Computed values

compound & space group & system & functional & remark & result \\
\hline
MgZn4S4Se & R3m & - & PBEsol+D3 & doubtful: it includes the strain energy of another functional's geometry & energy of formation -0.89 eV/atom \\
Sn4S5Se3 & P3m1 & Sb substituting for Sn (site 2 of 4), 1 in 12 & PBE+D3(BJ) & - & substitution energy 0.93 eV \\
InGaAl2O6 & R3 & neutral Al vacancy (site 1 of 2), 40-atom host supercell, chemical potentials taken from the elemental phases & DFT-LDA & doubtful: it includes the strain energy of another functional's geometry & defect formation energy 12.23 eV \\
GeSi2N4 & Pm & C-for-N substitution (site 2 of 8), doped with 12.5% carbon & r2SCAN meta-GGA & - & lattice constant a 7.900 Å; lattice constant b 2.937 Å; lattice constant c 7.865 Å; mean distance from the doped site to its 3 nearest neighbours 1.865 Å; change in volume per atom 2.515 % \\